With DFT (PBEsol), we obtain for Al6Ge2Mn (No. 189) (on the lattice of MnAl6Sn2) a ⟨d_NN⟩ of 2.598 Å and a mean distance between the germanium site and the 9 closest atoms of 2.899 Å.
Calculations on Ag7Au (No. 12) (on the lattice of Ag7Cu) with r2SCAN meta-GGA yield a ⟨d_NN⟩ of 2.845 Å and a mean distance between the gold site and the 12 closest atoms of 2.868 Å.
Calculations on GeNaNbO6Sr (No. 216) (on the lattice of NaSrSnNbO6) with HSE06 hybrid DFT yield a ⟨d_NN⟩ of 2.149 Å and a mean distance between the germanium site and the 6 closest atoms of 1.973 Å.
With r2SCAN meta-GGA, we obtain for Si3Sn5 (No. 115) (+3.38% shear strain between [110] and [001]) a ⟨d_NN⟩ of 2.613 Å, a shortest Sn nearest-neighbour distance of 2.609 Å and a longest center-to-vertex distance in the Sn coordination polyhedron of 2.795 Å.
Calculations on TiNbO4 (I-4m2) (+2.25% shear strain between [100] and [001]) with r2SCAN meta-GGA yield a ⟨d_NN⟩ of 1.978 Å, a shortest O nearest-neighbour distance of 1.961 Å and a longest center-to-vertex distance in the O coordination polyhedron of 2.041 Å.
Calculations on BiGaS (No. 12) (+1% biaxial strain in the (100) plane, other dimensions held) with HSE06+D3 yield a ⟨d_NN⟩ of 2.468 Å, a shortest Bi nearest-neighbour distance of 2.694 Å and a longest center-to-vertex distance in the Bi coordination polyhedron of 2.975 Å.
Calculations on Hf4AlC2Se (P-6m2) (+1.5% biaxial strain in the (0001) plane, other dimensions held) with r2SCAN meta-GGA yield a ⟨d_NN⟩ of 2.447 Å, a shortest Se nearest-neighbour distance of 2.763 Å and a longest center-to-vertex distance in the Se coordination polyhedron of 2.763 Å.
Calculations on V8Au (I4/mmm) (+2% uniaxial strain along [001], other dimensions held) with r2SCAN meta-GGA yield a ⟨d_NN⟩ of 2.563 Å, a shortest Au nearest-neighbour distance of 2.707 Å and a longest center-to-vertex distance in the Au coordination polyhedron of 3.153 Å.